Calculated properties

Q: What does r²SCAN give for Ni as a dilute alloying solute in CrB-type VB?
A: The heat of solution of Ni on V's site is 1.21 eV, the heat of solution of Ni on V's site at saturation is 1.33 eV, the change of volume by one atom of Ni on V's site is -1.0 Å³ and the binding energy of Ni on V's site with a vacancy is 0.71 eV.